DFT results

According to r²SCAN+rVV10, rutile TiO₂ with 1 Ti replaced by Y and 1 interstitial lithium in a supercell of 16 formula units (relaxed to zero stress, lowest-energy configuration sampled, SG P1) (remark: not checked against measurements; the rutile cell can't hold a distortion that may lower it) has an effective coordination number (ECoN) of Y of 5.9, a maximum Y displacement from the ideal position of 0.31 Å, a maximum O displacement from the ideal position of 0.42 Å, an average bond length dav of Li of 1.931 Å, a shortest Li–ligand distance of 1.831 Å and an effective coordination number (ECoN) of Li of 4.9.
According to r²SCAN+rVV10, oxygen-deficient antipolar Pbca ZrO₂ with cation fractions of 3.12% Y and 3.12% Gd compensated by vacancies at 1.56% of the oxygen positions (fully relaxed, single Zr₃₀YGdO₆₃ SQS) has an Y effective coordination number of 6.8, an average first-shell bond length of Y of 2.269 Å, a Zr effective coordination number of 6.7, an average first-shell bond length of Zr of 2.147 Å, a Gd effective coordination number of 6.0 and an average first-shell bond length of Gd of 2.289 Å.
At the r²SCAN+rVV10 level, the polar Pca2₁ phase of HfO₂ with 6.25 cat.% Y and compensating vacancies on 1.56% of O sites ((111) layer biaxially strained by +1%, one Hf₃₀Y₂O₆₃ quasirandom cell, no configurational averaging) shows an Y effective coordination number of 6.4.